At the DFT (r2SCAN) level, SiGe (space group P-6m2) shows a formation energy of 0.02 eV per atom.

According to PET-OMAD-S (machine-learned potential), monoclinic ordered Si₂.₅Ge₀.₅C₂ (space group Cm) has a formation energy of 0.50 eV per atom.

According to SevenNet-0 (machine-learned potential), C40 Si₂W has a formation energy of -0.38 eV per atom. Measurements on Si2W (C11 tetragonal, I4/mmm) find a formation enthalpy of -22 kcal/mol.

At the SevenNet-l3i5 (machine-learned potential) level, a sheet of S₃SeSn₃Te₂ shows a formation energy of -0.27 eV per atom.

According to DFT (r2SCAN), spinel Co₂NiS₄ has a formation energy of -0.56 eV per atom.

At the DFT (PBEsol) level, orthorhombic C₅Hf₃N₃Nb₅ (space group Amm2) (remark: doubtful: it includes the strain energy of another functional's geometry) shows a formation energy of -1.09 eV per atom.

According to DFT (r2SCAN), orthorhombic ordered Hf₀.₅Zr₀.₅N (space group Pmmn) (remark: doubtful: it includes the strain energy of another functional's geometry) has a formation energy of -1.89 eV per atom.

At the PBE+D3(BJ) level, monoclinic MoSSe₃Sn (space group Cm) shows a formation energy of -0.32 eV per atom.

According to PBE+D3, a sheet of monoclinic BiSbTe₃ (space group P2/m) (1 layer) has a formation energy of -0.11 eV per atom.

According to DFT (PBEsol), orthorhombic O₅Ta₂ (space group Cmmm) has a formation energy of -2.88 eV per atom. Experimentally, O5Ta2 (phase not stated) has a formation enthalpy of -2048 kJ/mol, or -3.032 eV/atom (298 K).

At the DFT (PBE) level, trigonal Bi₂CaMg₂ (space group P3̄m1) shows a formation energy of -0.54 eV per atom.

According to r2SCAN+rVV10, Sn2PtSSe5 (space group Cm) has a formation energy of -0.49 eV per atom.

According to PBE+D3(BJ), ZrSnS2Se2 (space group Pm) has a formation energy of -0.93 eV per atom.

According to DFT (LDA), Mo4Se3Te5 (space group Cm) (remark: doubtful: it includes the strain energy of another functional's geometry) has a formation energy of -0.40 eV per atom.

At the LAK level, orthorhombic Cs₂FO₃P (space group Pnma) (remark: doubtful: it includes the strain energy of another functional's geometry) shows a formation energy of -2.67 eV per atom.

According to PBE+D3(BJ), alpha-quartz O₂Si (remark: doubtful: it includes the strain energy of another functional's geometry) has a formation energy of -2.76 eV per atom. In the lab, it shows a formation enthalpy of -910.4 kJ/mol, or -3.145 eV/atom (α-quartz, single crystal, 298 K).

At the rSCAN level, Li9Al4 (space group P-1) (remark: doubtful: it includes the strain energy of another functional's geometry) shows a formation energy of -0.17 eV per atom.

At the PBE+D3(BJ) level, monoclinic AlGa₇P₇Sb (space group Cm) shows a formation energy of -0.34 eV per atom.

At the optB88-vdW level, monoclinic Ni₅Pd₃ (space group Pm) (remark: doubtful: it includes the strain energy of another functional's geometry) shows a formation energy of 0.11 eV per atom.

According to DFT (PBE), orthorhombic Br₂Cl₃Cs₂IPb₂ (space group Pmm2) (remark: doubtful: it includes the strain energy of another functional's geometry) has a formation energy of -1.57 eV per atom.

According to revTPSS, GeSnO4 (space group Cmmm) (remark: doubtful: it includes the strain energy of another functional's geometry) has a formation energy of -1.70 eV per atom.

According to r2SCAN+rVV10, TaWMoP3 (space group Amm2) (remark: doubtful: it includes the strain energy of another functional's geometry) has a formation energy of -0.72 eV per atom.

According to SCAN, a sheet of Bi2OS2 (remark: doubtful: it includes the strain energy of another functional's geometry) has a formation energy of -0.52 eV per atom.

At the PET-OMAD-S (machine-learned potential) level, orthorhombic Cd₄S₂Se₃Zn (space group Imm2) shows a formation energy of -0.61 eV per atom.